Computed values

DFT-r2SCAN gives Sc2Pd5Sn (Pbam) an Im ε_inter at ħω = 0.5 eV of 73, an Im ε_inter at ħω = 0.75 eV of 33, an Im ε_inter at ħω = 1 eV of 19, an Im ε_inter at ħω = 1.25 eV of 22, an Im ε_inter at ħω = 1.5 eV of 22 and an Im ε_inter at ħω = 2 eV of 21. DFT-r2SCAN predicts that trigonal Sn₂Hf₃ScC₂ (P3m1) has an Im ε_inter at ħω = 0.5 eV of 39, an Im ε_inter at ħω = 0.75 eV of 32, an Im ε_inter at ħω = 1 eV of 26, an Im ε_inter at ħω = 1.25 eV of 21, an Im ε_inter at ħω = 1.5 eV of 17 and an Im ε_inter at ħω = 2 eV of 16. DFT-r2SCAN predicts that tetragonal BiSn₄Mg₅ (P4/mmm) has an Im ε_inter at ħω = 0.5 eV of 69, an Im ε_inter at ħω = 0.75 eV of 21, an Im ε_inter at ħω = 1 eV of 9.5, an Im ε_inter at ħω = 1.25 eV of 5.4, an Im ε_inter at ħω = 1.5 eV of 3.9 and an Im ε_inter at ħω = 2 eV of 13. DFT-r2SCAN predicts that hexagonal ordered Sr₀.₅Ca₀.₅Cu₂Ge (P6̄m2) has an Im ε_inter at ħω = 0.5 eV of 30, an Im ε_inter at ħω = 0.75 eV of 19, an Im ε_inter at ħω = 1 eV of 13, an Im ε_inter at ħω = 1.25 eV of 14, an Im ε_inter at ħω = 1.5 eV of 13 and an Im ε_inter at ħω = 2 eV of 12. DFT-r2SCAN gives CuRh2O4 (I41/amd) an Im ε_inter at ħω = 0.5 eV of 20, an Im ε_inter at ħω = 0.75 eV of 6.8, an Im ε_inter at ħω = 1 eV of 5.7, an Im ε_inter at ħω = 1.25 eV of 3.9, an Im ε_inter at ħω = 1.5 eV of 2.0 and an Im ε_inter at ħω = 2 eV of 5.9. DFT-r2SCAN predicts that orthorhombic Pd₄Zr₃P₃ (Pnma) has an Im ε_inter at ħω = 0.5 eV of 40, an Im ε_inter at ħω = 0.75 eV of 32, an Im ε_inter at ħω = 1 eV of 28, an Im ε_inter at ħω = 1.25 eV of 24, an Im ε_inter at ħω = 1.5 eV of 23 and an Im ε_inter at ħω = 2 eV of 23. DFT-r2SCAN predicts that orthorhombic RhTi (Cmmm) has an Im ε_inter at ħω = 3 eV of 21 and an Im ε_inter at ħω = 5 eV of 12. DFT-r2SCAN gives tetragonal Ni₂LaSi₂ (I4/mmm) an Im ε_inter at ħω = 3 eV of 12 and an Im ε_inter at ħω = 5 eV of 10. DFT-r2SCAN gives orthorhombic PdSc₂Si₃ (Fmmm) an Im ε_inter at ħω = 3 eV of 14 and an Im ε_inter at ħω = 5 eV of 9.3. DFT-r2SCAN predicts that LaY2Cu4Ga2 (C2/m) has an Im ε_inter at ħω = 0.5 eV of 69, an Im ε_inter at ħω = 0.75 eV of 60, an Im ε_inter at ħω = 1 eV of 41, an Im ε_inter at ħω = 1.25 eV of 31, an Im ε_inter at ħω = 1.5 eV of 26 and an Im ε_inter at ħω = 2 eV of 13. DFT-r2SCAN gives orthorhombic Sn₄Ni₂LaSr (Amm2) an Im ε_inter at ħω = 0.5 eV of 42, an Im ε_inter at ħω = 0.75 eV of 31, an Im ε_inter at ħω = 1 eV of 18, an Im ε_inter at ħω = 1.25 eV of 16, an Im ε_inter at ħω = 1.5 eV of 15 and an Im ε_inter at ħω = 2 eV of 15. DFT-r2SCAN predicts that tetragonal Zn₃NiCa₂Ge₄ (P4̄m2) has an Im ε_inter at ħω = 0.5 eV of 46, an Im ε_inter at ħω = 0.75 eV of 34, an Im ε_inter at ħω = 1 eV of 28, an Im ε_inter at ħω = 1.25 eV of 20, an Im ε_inter at ħω = 1.5 eV of 12 and an Im ε_inter at ħω = 2 eV of 14. DFT-r2SCAN predicts that tetragonal GaPt₄Mg₅ (P4/mmm) has an Im ε_inter at ħω = 3 eV of 7.0 and an Im ε_inter at ħω = 5 eV of 4.8. DFT-r2SCAN predicts that HfZr5Ru4 (P4/mmm) has an Im ε_inter at ħω = 3 eV of 18 and an Im ε_inter at ħω = 5 eV of 12. r2SCAN+rVV10 gives tetragonal La₄GeSe₃ (I4/mmm) an Im ε_inter at ħω = 3 eV of 5.3 and an Im ε_inter at ħω = 5 eV of 7.8. DFT-r2SCAN gives tetragonal Zn₂CaGe₂ (P4/nmm) an Im ε_inter at ħω = 0.5 eV of 23, an Im ε_inter at ħω = 0.75 eV of 18, an Im ε_inter at ħω = 1 eV of 12, an Im ε_inter at ħω = 1.25 eV of 7.6, an Im ε_inter at ħω = 1.5 eV of 7.0 and an Im ε_inter at ħω = 2 eV of 20.